Simulation summary

Ta<sub>3</sub>NbSn<sub>2</sub>S<sub>12</sub> in P1, no. 1 / MACE-MPA-0 (machine-learned potential) / ΔH<sub>f</sub> -0.67 eV/atom
C6H4ClAs3 in P-1 / r2SCAN+D3(BJ) / ΔH<sub>f</sub> 0.29 eV/atom
Al<sub>3</sub>Y<sub>3</sub>AgCuZn in P-6, no. 174 / PET-OMat-S (machine-learned potential) / ΔH<sub>f</sub> -0.46 eV/atom
Ti<sub>3</sub>CrC<sub>4</sub> in Cmmm, no. 65 / MACE-MPA-0 (machine-learned potential) / ΔH<sub>f</sub> -0.67 eV/atom
Sc<sub>2</sub>Ga<sub>2</sub>SnO<sub>8</sub> in C2/m, no. 12 / DFT (PBEsol) / ΔH<sub>f</sub> -2.47 eV/atom
RbCuC<sub>2</sub> in P4<sub>2</sub>/mmc, no. 131 / SevenNet-0 (machine-learned potential) / ΔH<sub>f</sub> 0.20 eV/atom
GaPbBi<sub>2</sub> in Fm-3m, no. 225 / DFT (PBEsol) / ΔH<sub>f</sub> 0.11 eV/atom
SnPtNi6 in P4/mmm / rSCAN (remark: doubtful: it includes the strain energy of another functional's geometry) / ΔH<sub>f</sub> -0.10 eV/atom
HfFeSb in P63mc / DFT (PBEsol) / ΔH<sub>f</sub> -0.40 eV/atom
CaAuAs in P-6m2 / SCAN+rVV10 / ΔH<sub>f</sub> -1.05 eV/atom
L12 Pt<sub>3</sub>Ag / RPA@PBEsol (remark: doubtful: it includes the strain energy of another functional's geometry) / ΔH<sub>f</sub> 0.02 eV/atom
C12H14N2O2Se4 in P21/c / r2SCAN+D3(BJ) / ΔH<sub>f</sub> -0.14 eV/atom